Formula	Symmetry	Case	Method	Remark	Result
Co2HfGa	P4/mmm	-	vdW-DF3-opt2	-	cell volume per atom 13 A^3/atom
Pd3Nb2O8	P-1	-	PBEsol	-	shear modulus (VRH average) 29.17 GPa; VRH Young's modulus 76.24 GPa; Voigt-Reuss-Hill Poisson ratio ν_VRH 0.307; isotropic aggregate VP 4.150 km s⁻¹; shear sound speed (polycrystalline) 2.190 km s⁻¹
ScZnRhO4	Imma	-	r2SCAN+D3(BJ)	doubtful	average high-frequency dielectric constant 5.403; mean long-wavelength refractive index 2.325
GaAl3N3As	P3m1	-0.8% equibiaxial strain in (0001)	PET-OMAD-S (machine-learned potential)	-	frequency of the lowest Γ-point optical mode (negative values denote imaginary frequencies) 82.38 cm^-1
ZrAuRh	I4mm	-	PBEsol	-	frequency of the lowest Γ-point optical mode (negative values denote imaginary frequencies) 117.3 cm^-1
Cs2PtI2Br2	Pmm2	-	PBEsol	-	compression modulus 9 GPa
Hf4GaPbAs6	I-42m	-	PET-OMat-S (machine-learned potential)	-	shear modulus (VRH average) 47.50 GPa; VRH Young's modulus 123.4 GPa; c11 219.3 GPa; c12 25.08 GPa; c13 60.53 GPa; c33 189.5 GPa
ScZr2MgN	P4/mmm	+1.6% equibiaxial strain in (001)	PET-OMat-S (machine-learned potential)	without LO-TO splitting	highest-frequency Γ mode without LO–TO splitting 519 cm^-1
CsKScBiTe4	P2/m	-	mBEEF	-	cell volume per atom 38 A^3/atom
CaSc2PdPt	Cmcm	-	PET-MAD-S 1.6 (machine-learned potential)	-	compression modulus 77 GPa
Ag3BiSe4	P-43m	-	SevenNet-l3i5 (machine-learned potential)	-	cell volume per atom 29 A^3/atom
HfPd	P4/nmm	-	HSE06	-	DOS within ~0.2 eV of EF 0.517 states/eV per atom